Calculated properties

non-crystalline Al2O3 carrying 7.2 fluorine atoms per nm² of surface, surface Al atom (bonded to F and 4 O, and to N of the adsorbate; 1.6 Å below the adsorbate-free surface's top heavy atom) beside intact adsorbed trisilylamine, θ = 0.90 nm⁻² by r2SCAN+rVV10 (remark: one small patch, and a learned potential made the glass; the surface is metastable, as it has a lower form) => bond length Al-F 1.82 Å, shortest bond length Al-O 1.84 Å, longest bond length Al-O 2.22 Å, bond length Al-N (to the adsorbate) 2.05 Å
a-InGaZnO (In:Ga:Zn = 5:1:6) with one O atom replaced by N, mean across sites by HISS (remark: a learned potential made the glass; not checked against measurements, and a related check on crystals missed) => transition level below conduction band (+1/-1) 0.91 eV, transition level above valence band (+1/-1) 2.13 eV
CaAg in Cmcm, a < c < b by RPBE + Boltzmann transport with electron-phonon scattering (remark: the same calculation in r2SCAN missed its lab check on Hall coefficients for a constant mean free path) => ordinary weak-field Hall coefficient at 295 K (negative if electron-like) (field along a) -0.921 ×10⁻¹⁰ m³/C, ordinary weak-field Hall coefficient at 295 K (negative if electron-like) (field along b) -0.594 ×10⁻¹⁰ m³/C, ordinary weak-field Hall coefficient at 295 K (negative if electron-like) (field along c) -1.64 ×10⁻¹⁰ m³/C, ordinary weak-field Hall coefficient at 295 K (negative if electron-like) (averaged over directions) -1.05 ×10⁻¹⁰ m³/C, phonon-limited Hall mobility at 295 K (from the means over directions) 10 cm²/(V s)
a-InGaZnO4 obtained at a quenching rate of 270 K ps⁻¹, O atom (bonded to 1 In and 2 Ga; 3.08 Å from the defect) at an O vacancy (charge 0; the missing O was bonded to 1 In, 1 Ga and 2 Zn; nearest metals Ga at 1.5 Å, In at 1.9 Å, Zn at 2.2 Å, Zn at 2.5 Å and In at 3.5 Å) by r²SCAN (remark: not checked against measurements; a learned potential made the glass; with the core hole its sign may differ) => initial-state O 1s binding-energy shift (relative to its element's mean in the defect-free film) 0.40 eV, initial-state O 1s binding-energy shift (relative to the same atom without the defect) -0.21 eV
amorphous ternary oxide containing indium and gallium in a mole ratio of 3 to 1, In atom (with a share of the trapped electrons; neighbours O at 2.07, 2.14 and 2.15 Å; nearest metal In at 2.87 Å; 1.81 Å from the defect) at an O vacancy (charge 0; the missing O was bonded to 4 In; nearest metals In at 1.8 Å, In at 2.2 Å, In at 2.3 Å, In at 2.4 Å and Ga at 3.6 Å) by r2SCAN ΔSCF (remark: not checked against measurements; a learned potential made the glass) => core-level In 3d binding-energy shift (relative to its element's mean in the defect-free film) -0.32 eV
orthorhombic (Pca2_1) Hf0.5Zr0.5O2(111) ferroelectric capacitor with Ru(0001) electrodes at zero bias, 6 cation planes thick, ordered alloy, hcp Ru strained to fit the film, abrupt single-domain model, polarization counted from cubic fluorite, with 1 O added for each outermost cation at its top interface, polarized away from the top interface by r2SCAN+rVV10 (remark: not checked against measurements) => out-of-plane polarization in the film's middle as a share of the bulk's 74 %
HCl on a fluorinated bixbyite Y2O3(111) slab with 9.3 surface F per nm², 0.52 intact molecules per nm² by HSE06-D3//r2SCAN+rVV10 (remark: not checked against measurements; one of several forms of this termination; at best metastable, as a reacted form is lower in r2SCAN+rVV10; a bond of the surface opens) => adsorption energy (negative if bound) -0.59 eV
reaction CF3CO(g) + e⁻ → CF3⁻(g) + CO⁺(g) + e⁻, parent molecule: trifluoroacetyl radical by ωB97M-V//ωB97X-D3(BJ) (remark: not checked against measurements) => thermochemical threshold energy at 0 K 12.65 eV
clean Si(001)-2×1, band of the twist of GeH2 bonded to Ge and Si (one mode per cell) at the reacting site after the step Ge2H6(g) → Ge2H5* + H* (at neighbouring atoms of two dimers in one row (bare Si and bare Si)), 2.4 nm² cell by GGA-PBEsol (remark: not checked against measurements; the product may have lower forms) => infrared intensity (per cell, field normal to the surface) 0.0 km/mol
process ZrCl3Br(g) + e⁻ → ZrCl3(g) + Br⁺(g) + 2e⁻ by CCSD(T)//ωB97X-D3(BJ) (remark: not checked against measurements) => thermochemical threshold energy at 0 K 15.87 eV
the gas-phase dissociative electron attachment e⁻ + C2HF5 → C2F5⁻ + H, parent molecule: pentafluoroethane by CCSD(T)//ωB97X-D3(BJ) (remark: not checked against measurements) => thermochemical threshold energy at 0 K 2.50 eV
CHC(C)O on Mo(111) by RPBE//rev-vdW-DF2 (remark: the same calculation in rev-vdW-DF2 missed its lab check) => formation energy (against CH4(g), H2O(g) and H2(g)) 3.66 eV